Computed values

compound; space group; system; theory; result; experiment
CsAuP; Cmce; -; r2SCAN+rVV10; "calculated density 6.64 g/cm^3; decomposition energy ΔE_d (compound minus competing phases) -34 meV atom⁻¹; cohesive energy 3.30 eV atom⁻¹"; -
SrPt(CN)₄; I4₁/a; -; r2SCAN; "calculated density 3.86 g/cm^3; decomposition energy ΔE_d (compound minus competing phases) 159 meV atom⁻¹; cohesive energy 5.95 eV atom⁻¹"; -
calcium metasilicate (CaSiO₃); Imma; -; r2SCAN; "calculated density 4.24 g/cm^3; decomposition energy ΔE_d (compound minus competing phases) 194 meV atom⁻¹; cohesive energy 6.14 eV atom⁻¹"; CaSiO3 (phase not stated): density = 2.915 g/cm³ (293 K)
CuNbRe2S4; P-1; -; PBE; "calculated density 7.79 g/cm^3; decomposition energy ΔE_d (compound minus competing phases) 81 meV atom⁻¹; cohesive energy 5.36 eV atom⁻¹"; -
ScTaC₂; R3̄m; -; PBE; "calculated density 8.83 g/cm^3; cohesive energy 7.69 eV atom⁻¹; total DOS at the Fermi energy 0.14 per eV per atom"; -
Cr2ReO6; P42/mnm; -; r2SCAN+U; "calculated density 6.94 g/cm^3; decomposition energy ΔE_d (compound minus competing phases) 11 meV atom⁻¹"; -
PdBi; R3; -; r2SCAN; "calculated density 11.94 g/cm^3; decomposition energy ΔE_d (compound minus competing phases) 101 meV atom⁻¹; cohesive energy 3.39 eV atom⁻¹; total DOS at the Fermi energy 0.42 per eV per atom"; PdBi (sobolevskite, P63/mmc): density = 11.88 g/cm³ (X-ray density)
calcium magnesium carbonate (CaMg(CO₃)₂); P2₁/c; -; r2SCAN; "calculated density 2.80 g/cm^3; cohesive energy 5.89 eV atom⁻¹"; CaMg(CO3)2 (dolomite, R-3): density = 2.85 g/cm³ (298 K)
SrBe₂As₂; P3̄m1; no spin; r2SCAN; "calculated density 4.44 g/cm^3; cohesive energy 3.75 eV atom⁻¹"; -
InAlP2; Pmc21; -; r2SCAN; "calculated density 3.68 g/cm^3; decomposition energy ΔE_d (compound minus competing phases) 11 meV atom⁻¹; cohesive energy 3.74 eV atom⁻¹"; -
IrTeCl; C2/m; -; r2SCAN+rVV10; "calculated density 8.32 g/cm^3; decomposition energy ΔE_d (compound minus competing phases) 58 meV atom⁻¹; cohesive energy 4.26 eV atom⁻¹"; -
scacchite (manganese(II) chloride); R3̄m; -; r2SCAN; "calculated density 2.92 g/cm^3; decomposition energy ΔE_d (compound minus competing phases) -344 meV atom⁻¹; cohesive energy 3.56 eV atom⁻¹"; density = 2.98 g/cm³ (scacchite, specific gravity), cohesive energy = 3.5 eV per atom (heats of formation)
ordered CrSe₀.₇₅S₀.₂₅; P2; -; r2SCAN; "calculated density 5.29 g/cm^3; decomposition energy ΔE_d (compound minus competing phases) 46 meV atom⁻¹; cohesive energy 3.78 eV atom⁻¹"; -
TlGeCl₃; P6₃; -; r2SCAN; "calculated density 4.04 g/cm^3; cohesive energy 2.99 eV atom⁻¹"; -
GdPt₇; Fm3̄m; -; PBE; "calculated density 18.94 g/cm^3; decomposition energy ΔE_d (compound minus competing phases) 77 meV atom⁻¹; cohesive energy 5.75 eV atom⁻¹; total DOS at the Fermi energy 1.21 per eV per atom"; -
CuRhSe4; P21/c; -; r2SCAN; "calculated density 7.09 g/cm^3; cohesive energy 3.58 eV atom⁻¹; total DOS at the Fermi energy 0.314 per eV per atom"; -